Computed values

Within r2SCAN+D3(BJ)-ATM, P_Se (site 3 of 4) in In8 S1 Se4 Te3 [P3m1, No. 156] (1/12 substitution) (remark: doubtful: the moment doesn't fit the electron count, so bands are partly filled on this k-mesh) is found to have a net spin moment of the cell of 0.556 μB and a largest spin moment on one atom of 0.130 μB.

Sb_Te in a sheet of Hf1 S2 Te2 Zr1 (12.5% Sb-doped) was studied in r2SCAN+rVV10 (remark: doubtful), where its net spin moment of the cell equals 0.333 μB and its largest spin moment on one atom equals 0.059 μB.

Within GGA-PBEsol, a neutral Se vacancy in CaFeOSe [P21] (32-atom cell) is found to have a net spin moment of the cell of 0.000 μB and a largest spin moment on one atom of 2.823 μB.

Ge_P in K1 Nb1 O8 P2 [C2/c, No. 15] (1/8 substitution) was studied in DFT-LDA, where its net spin moment of the cell equals 1 μB.

Within r2SCAN meta-GGA, Ta substituting for Zn in Cu2ZnSiS4 [Pmn21] (1 in 4) is found to have a net spin moment of the cell of 1 μB and a largest spin moment on one atom of 0.544 μB.

Within MS0, Cr_Ag in 2H delafossite silver aluminate (1/8 substitution) is found to have a net spin moment of the cell of 4.998 μB and a largest spin moment on one atom of 3.978 μB.

Fe_Pd (next to 8 Pd and 4 Ta) in Pd6 Ta1 Te1 [P4/mmm, No. 123] (1/24 substitution) was studied in HSE06 hybrid DFT, where its net spin moment of the cell equals 3.67 μB and its largest spin moment on one atom equals 3.478 μB.

Within GGA-PBEsol, a neutral F interstitial in NaFeAlH6 [P312] (72-atom cell) is found to have a net spin moment of the cell of 1 μB.

Within WC, Sb_Ca in brownmillerite-type dicalcium aluminate (1/8 substitution) is found to have a net spin moment of the cell of 1 μB.

V_Ga⁰ (site 1 of 8) in ordered GaSe₀.₃₇₅S₀.₆₂₅ [P1, No. 1] (calculated in a cell of 32 atoms) was studied in r2SCAN+D3(BJ)-ATM (remark: doubtful), where its net spin moment of the cell equals 1 μB.

Ni_Li⁰ in F3 Li1 Ni1 [R3̄, No. 148] (calculated in a cell of 40 atoms) was studied in r2SCAN meta-GGA (remark: doubtful: the moment doesn't fit the electron count, so bands are partly filled on this k-mesh), where its net spin moment of the cell equals 1.587 μB and its largest spin moment on one atom equals 1.719 μB.

Rb_Ba in Ba2 La1 O6 Ru1 [R3̄, No. 148] (1/6 substitution) was studied in r2SCAN meta-GGA (remark: not the ground state), where its net spin moment of the cell equals 8 μB and its largest spin moment on one atom equals 1.724 μB.

A Zn dopant on a B site in LiBaBO$_3$ [P2$_1$/c, #14] (12.5% Zn) was studied in GGA-PBEsol, where its net spin moment of the cell equals 1 μB and its largest spin moment on one atom equals 0.249 μB.

Brᵢ⁰ in cesium magnesium bromide (CsMgBr₃) [P6₃/mmc, No. 194] (calculated in a cell of 30 atoms) was studied in r2SCAN+D3(BJ), where its net spin moment of the cell equals 1 μB and its largest spin moment on one atom equals 0.333 μB.

Within r2SCAN meta-GGA, Ge_Al (4-fold site) in Al2 Ca1 O6 Si1 [Cc, No. 9] (1/8 substitution) is found to have a net spin moment of the cell of 1 μB and a largest spin moment on one atom of 0.166 μB.

Fe substituting for Cu in Mg5CuO6 [C2/m] (1 in 4) was studied in r2SCAN meta-GGA, where its net spin moment of the cell equals 7 μB and its largest spin moment on one atom equals 3.939 μB.

I_V⁰ in a sheet of I4 Mg1 V1 (calculated in a cell of 36 atoms) was studied in r2SCAN meta-GGA, where its net spin moment of the cell equals 16 μB and its largest spin moment on one atom equals 2.807 μB.

V_H⁰ in Br1 H1 Na2 O1 [P2₁/m, No. 11] (calculated in a cell of 30 atoms) was studied in WC, where its net spin moment of the cell equals 1 μB and its largest spin moment on one atom equals 0.914 μB.

Within GGA-PBEsol, Ti substituting for Ru in RuAl2 [Fddd] (1 in 8) (remark: doubtful: the cell isn't fully relaxed) is found to have a net spin moment of the cell of 0.464 μB and a largest spin moment on one atom of 0.221 μB.

Within r2SCAN meta-GGA, N_O (site 1 of 2) in B1 Ba1 Na1 O3 [C2/m, No. 12] (1/24 substitution) is found to have a net spin moment of the cell of 1 μB and a largest spin moment on one atom of 0.485 μB.

Pd_Cd in cadmium telluride (CdTe) (1/16 substitution) was studied in r2SCAN+rVV10 (remark: doubtful), where its net spin moment of the cell equals 0.250 μB and its largest spin moment on one atom equals 0.083 μB.

Within GGA-PBEsol, Te_Ag⁰ (site 2 of 2) in Ag2 Rb2 Se2 Te2 Zr1 [C2, No. 5] (calculated in a cell of 36 atoms) (remark: doubtful) is found to have a net spin moment of the cell of 0.499 μB and a largest spin moment on one atom of 0.089 μB.

Bᵢ⁰ in Co3 Pd1 [P4/mmm, No. 123] (calculated in a cell of 32 atoms) was studied in r2SCAN meta-GGA (remark: doubtful), where its net spin moment of the cell equals 47.26 μB.

Within HISS, Ni_Zn in C1 Fe1 La2 Zn1 [P4/mmm, No. 123] (1/6 substitution) (remark: doubtful) is found to have a net spin moment of the cell of 12.46 μB.

Within r2SCAN+D3(BJ), P_S (site 1 of 5) in Ba3 Cs2 Cu2 S10 Sb2 [P1̄, No. 2] (1/20 substitution) is found to have a net spin moment of the cell of 1 μB and a largest spin moment on one atom of 0.222 μB.

Zr_Ag in silver aluminium sulfide (AgAlS₂) [P3m1, No. 156] (1/9 substitution) was studied in DFT-LDA, where its net spin moment of the cell equals 0.980 μB and its largest spin moment on one atom equals 0.466 μB.

Within rVV10, Mo substituting for Nb in NbOBrI2 [C2/m] (1 in 6) is found to have a net spin moment of the cell of 1 μB.

Within r2SCAN+rVV10, Re_Sb (next to 6 Se) in Sb2 Se2 Te1 [R3m, No. 160] (1/14 substitution) is found to have a net spin moment of the cell of 2 μB and a largest spin moment on one atom of 1.280 μB.

Within DFT-LDA, Pt_In in zinc-blende indium nitride (1/27 substitution) (remark: doubtful) is found to have a net spin moment of the cell of 1 μB and a largest spin moment on one atom of 0.446 μB.

A neutral As vacancy in NaScAs2O7 [C2] (33-atom cell) was studied in GGA-PBEsol, where its net spin moment of the cell equals 1 μB and its largest spin moment on one atom equals 0.351 μB.

Cu_Ge in perovskite zinc metagermanate [Pnma, No. 62] (1/8 substitution) was studied in r2SCAN meta-GGA, where its net spin moment of the cell equals 1 μB and its largest spin moment on one atom equals 0.551 μB.

Within r2SCAN meta-GGA, La_Au⁰ in Au1 La1 S1 Sr1 Te2 [Cmcm, No. 63] (calculated in a cell of 36 atoms) (remark: doubtful: the moment doesn't fit the electron count, so bands are partly filled on this k-mesh) is found to have a net spin moment of the cell of 1.556 μB and a largest spin moment on one atom of 0.305 μB.